Calculated properties

With r2SCAN+rVV10 on rev-vdW-DF2 geometries, we obtain for an ordered monolayer of the carboxylic acid C9H18O2 (R-COOH → RCOO* + ½ H2, R = octyl) on clean RuAl(110) (3.19 molecules per square nanometre, with 2 in the computational cell) (remark: this kind of calculation missed its lab check; r2SCAN+rVV10's magnetism here may be an artefact; such changes were mostly too negative) a change in work function on coating of -1.33 eV. Calculations on an ordered monolayer of the sulfonic acid C6H6O3S (R-SO3H → RSO3* + H*, R = phenyl, H* on a surface anion) on pristine (-111) facet of monoclinic-phase ZrO$_{2}$ (4.51 molecules per square nanometre, with 2 in the computational cell) with optB88-vdW on rev-vdW-DF2 geometries (remark: this kind of calculation missed its lab check; such changes were mostly too negative) yield a change in work function on coating (the step in the vacuum level, with no band bending) of -1.38 eV.